Calculated properties

Task: estimate the optB88-vdW//rev-vdW-DF2 result for the CH$_{3}$CH(CH$_{2}$)NC(CH$_{3}$)NCH(CH$_{3}$)CH$_{3}$* fragmentation step giving CH$_{3}$CH(CH$_{3}$)NC(CH$_{3}$)N* + CH$_{3}$CHCH$_{2}$* on a NiAl(110) slab with an Al/Ni mixed termination (remark: not checked against measurements).
Answer: reaction energy E$_{rxn}$, non-interacting separate adsorbates -0.23 eV

Task: estimate the r2SCAN+rVV10//rev-vdW-DF2 result for the Co(CO)$_{2}$(NO)* fragmentation step giving Co(CO)$_{2}$* + NO* on a CoAl(110) slab with an Al/Co mixed termination (remark: this method puts whole depositions too far uphill; the energy of spin polarization is rev-vdW-DF2's; the slab's lower magnetic state isn't used).
Answer: reaction energy E$_{rxn}$, non-interacting separate adsorbates -0.13 eV

Q: What does r2SCAN+rVV10//rev-vdW-DF2 give for the reaction Al(N(CH3)2)(Me-amd)* → Al(N(CH3)2)* + Me-amd* on Al-terminated RuAl(100) (Me-amd: N,N'-dimethylacetamidinate) (remark: this method puts whole depositions too far uphill)?
A: The reaction energy E$_{rxn}$, non-interacting separate adsorbates is 0.04 eV.

Q: What does optB88-vdW//rev-vdW-DF2 give for NC(O)O* → NCO* + O* on Cu(111) (remark: not checked against measurements)?
A: The reaction energy E$_{rxn}$, non-interacting separate adsorbates is -0.88 eV.

Task: estimate the r2SCAN+rVV10//rev-vdW-DF2 result for the reaction Mo(C6H6)2* → Mo(C6H6)* + C6H6* on Si-terminated tetragonal MoSi2(112) (remark: this method puts whole depositions too far uphill).
Answer: reaction energy E$_{rxn}$, non-interacting separate adsorbates -3.44 eV

Q: What does ωB97M-V//r2SCAN+rVV10 give for the reaction O-H* + RuO4 → O-RuO3(OH)* at a full inhibitor layer of methanesulfonic acid (bound by MeSO3H + OH* → CH3SO3* + H2O; 3.4 per nm²), less one molecule per cell, on amorphous SiO2 with 4.1 OH per nm² (1.45 nm² cell) (remark: not checked against measurements; its electronic state is in doubt; one patch of a glass that a learned potential made; the slab has a lower form)?
A: The ΔE, separated reactants → adsorbed products is 0.71 eV.

Task: estimate the RPBE//r2SCAN+rVV10 result for the ligand transfer F* + NbCl5 → Cl* + NbFCl4, which hands Cl to a top Hf atom (originally bonded to 5 F and 3 O) on fluorinated monoclinic HfO2(-111), with 18.3 F per nm² (1.31 nm² cell) (remark: not checked against measurements; the product has a lower form; the starting site has a lower form; the surface is metastable, as it has a lower form).
Answer: ΔE$_{rxn}$ (separated reactants → separated products) -0.09 eV and product desorption energy -0.34 eV

Q: What does r2SCAN+rVV10//rev-vdW-DF2 give for the reaction BNB* → BN* + B* on Mo(110) (remark: not checked against measurements)?
A: The reaction energy E$_{rxn}$, non-interacting separate adsorbates is 0.04 eV.

Q: What does r2SCAN+rVV10 give for the etch step *RuO + *O → RuO2(g) (the Ru is an adatom, and takes O from the terrace) on Ru(0001) with 4.0×10¹⁴ cm⁻² O adsorbed on the terrace (1.01 nm² surface cell) (remark: not checked against measurements)?
A: The E$_{rxn}$ to the adsorbed product state is 0.15 eV.

Q: What does rev-vdW-DF2 give for the reaction CH3C(CH2)OH* → CH3C(CH)OH* + H* on Ni/Si-terminated NiSi(111) (remark: not checked against measurements)?
A: The reaction energy E$_{rxn}$, non-interacting separate adsorbates is 0.01 eV.

Task: estimate the optB88-vdW//r2SCAN+rVV10 result for the reaction HfCl4 → HfCl3* + Cl* at a full inhibitor layer of 3-hexyne (bound by hexyne + H* → C6H11*; 2.8 per nm²), less one molecule per cell, on native copper oxide modeled as Cu$_{2}$O(100) with 5.6 bridging OH nm⁻² (1.43 nm² supercell) (remark: not checked against measurements).
Answer: ΔE, separated reactants → adsorbed products -1.60 eV

Q: What does optB88-vdW//rev-vdW-DF2 give for CH$_{3}$CH$_{2}$CHCH$_{2}$* → CH$_{3}$CHCHCH$_{2}$* + H* on Ir(111) (remark: not checked against measurements)?
A: The reaction energy E$_{rxn}$, non-interacting separate adsorbates is -0.42 eV.

Task: estimate the optB88-vdW//r2SCAN+rVV10 result for the reaction [C5H5N]H* + Hf(NMe2)4 → [C5H5N]Hf(NMe2)3* + HNMe2 (Hf(NMe2)4 = tetrakis(dimethylamido)hafnium) at a full inhibitor layer of pyridine (bound by pyridine + H* → C5H6N*; 1.4 per nm²), less one molecule per cell, on a-TiO$_{2}$ with an OH site density of 4.1 sites/nm² (1.46 nm² supercell) (remark: not checked against measurements; a product has no bond to the surface, and might desorb; one patch of a glass that a learned potential made).
Answer: ΔE, separated reactants → adsorbed products -1.77 eV and ΔE$_{rxn}$ (separated reactants → separated products) -0.74 eV

Task: estimate the HSE06-D3(BJ)//r2SCAN+rVV10 result for the reaction SiH3* + H* → SiH2* + H2(g) (elimination from an adsorbed fragment; the group's H leaves with the other site's H) at two neighbouring atoms of a step's edge (Si-SiH3 and Si-H) on otherwise H-covered Si(001)-(2×1) with SB steps (nonrebonded) (4.73 nm² surface cell) (remark: not checked against measurements).
Answer: ΔE$_{rxn}$ (separated products, best site found) 1.16 eV

Q: What does optB88-vdW//rev-vdW-DF2 give for C$_{2}$H$_{5}$* dissociation to C$_{2}$H$_{4}$* + H* over the Ru/Si-terminated CsCl-type RuSi(110) slab (remark: not checked against measurements)?
A: The reaction energy E$_{rxn}$, non-interacting separate adsorbates is 0.12 eV.

Q: What does rev-vdW-DF2 give for the dissociation of adsorbed SiHOH into adsorbed OH and SiH on the Si-terminated Mo$_{5}$Si$_{3}$(110) surface (remark: not checked against measurements)?
A: The reaction energy E$_{rxn}$, non-interacting separate adsorbates is 0.07 eV.

Q: What does r2SCAN+rVV10//rev-vdW-DF2 give for the reaction RhCl3* + AlH2* → AlH2Cl* + RhCl2* on Al/Rh-terminated RhAl(110) (remark: this method puts whole depositions too far uphill)?
A: The reaction energy E$_{rxn}$, non-interacting separate adsorbates is -1.54 eV.

Task: estimate the optB88-vdW//rev-vdW-DF2 result for the breakup of surface-bound SiH$_{2}$Cl$_{2}$ into an adsorbed SiH$_{2}$Cl fragment and one chlorine adatom on the scandium/silicon-terminated (010) face of ScSi (c the shortest axis, b the longest) (remark: not checked against measurements; the program warned about an electronic state).
Answer: reaction energy E$_{rxn}$, non-interacting separate adsorbates -0.81 eV

Q: What does ωB97M-V//r2SCAN+rVV10 give for the reaction N-H* + Ru(C6H6)(chd) → N-Ru(chd)(C6H6·H)* (Ru(C6H6)(chd) = (benzene)(1,3-cyclohexadiene)ruthenium) on AlN(0001) with three NH$_{2}$ and one NH$_{3}$ per four surface Al atoms (1.00 nm² supercell) (remark: not checked against measurements; the polar slab has an unscreened field)?
A: The ΔE, separated reactants → adsorbed products is 2.20 eV.

Task: estimate the r2SCAN+rVV10//rev-vdW-DF2 result for the Al(CH$_{3}$)$_{2}$ClF* + TiF$_{3}$* ⟶ Ti(CH$_{3}$)F$_{3}$* + Al(CH$_{3}$)ClF* step at the Al-terminated γ-TiAl (110) slab (remark: this method puts whole depositions too far uphill; the energy of spin polarization is rev-vdW-DF2's; the slab's lower magnetic state isn't used).
Answer: reaction energy E$_{rxn}$, non-interacting separate adsorbates -0.87 eV

Q: What does r2SCAN+rVV10//rev-vdW-DF2 give for loss of one Cl atom from adsorbed NiCl$_{2}$ to the surface, forming NiCl* and Cl*, on Si-terminated NiSi$_{2}$(111) (remark: this method puts whole depositions too far uphill)?
A: The reaction energy E$_{rxn}$, non-interacting separate adsorbates is -1.12 eV.

Task: estimate the r2SCAN+rVV10 result for the reaction O-H* + Ru(tmm)(CO)3 → O-Ru(CO)3(tmm·H)* (Ru(tmm)(CO)3 = tricarbonyl(trimethylenemethane)ruthenium) at a full inhibitor layer of acetylacetone (enol) (bound by Hacac + OH* → C5H7O2* + H2O; 3.6 per nm²) on amorphous Al2O3 with 7.2 OH per nm² (1.11 nm² cell) (remark: not checked against measurements; a surface atom is drawn up, over an unknown barrier; one patch of a glass that a learned potential made; the slab has a lower form).
Answer: ΔE, separated reactants → adsorbed products 1.62 eV

Task: estimate the HSE06-D3(BJ)//r2SCAN+rVV10 with a ωB97M-V cluster correction result for the etch step (*Ge)GeCl3 → *GeCl + GeCl2(g) (GeCl2 leaving; once the site has reacted with 2 HCl) on Ge(100)-(2×1), with one Cl on each dimer atom (1.28 nm² cell) (remark: not checked against measurements; includes the strain of a crowded layer).
Answer: E$_{rxn}$ to the adsorbed product state 0.03 eV

Q: What does r2SCAN on r2SCAN+rVV10 geometries give for the reaction As-Se + H2O → As-OH + H-Se of one molecule with one As-Se bond in As$_{2}$Se$_{3}$ with an amorphous structure (averaged over 3 representative bonds) (remark: the same calculation in r2SCAN+rVV10 missed its lab check on reaction energies; a learned potential made the glass; at some sites the attacked bond doesn't fully break)?
A: The reaction energy ΔE referenced to the isolated molecule and the bare glass, negative if favorable is 0.91 eV.